Computed values

Crystal; Space group; Theory; Result
CdAlSbTe; R3m, #160; r2SCAN meta-GGA; "electronic contribution to the dielectric constant 9.05; lowest zone-centre optical mode frequency 40 cm^-1; phonon ω_max 316 cm^-1"
Ag2CuAsS4; I-4; r2SCAN meta-GGA; "electronic contribution to the dielectric constant 9.96; lowest zone-centre optical mode frequency 20 cm^-1; highest zone-centre vibrational frequency including the LO shift 363 cm^-1; average polar-mode frequency ⟨ω⟩ 72 cm^-1"
Zn2Al2S5; P21, #4; r2SCANh; "electronic contribution to the dielectric constant 4.67; lowest zone-centre optical mode frequency 78 cm^-1; highest zone-centre vibrational frequency including the LO shift 518 cm^-1"
Mg2NiWO6; R3, #146; HSE06, on the structure from r2SCAN+U+rVV10; electronic contribution to the dielectric constant 4.28
Mg3Hg2Se5; I-4m2, #119; r2SCAN meta-GGA; "electronic contribution to the dielectric constant 6.35; lowest zone-centre optical mode frequency 17 cm^-1; highest zone-centre vibrational frequency including the LO shift 325 cm^-1"
Rb2S3; Cmc21, #36; r2SCAN meta-GGA; electronic contribution to the dielectric constant 3.66
chalcopyrite AgAlS2; I-42d, #122; r2SCAN meta-GGA; electronic contribution to the dielectric constant 5.29
NiTeO4; P2/c, #13; HSE06, on the structure from r2SCAN+U; electronic contribution to the dielectric constant 4.30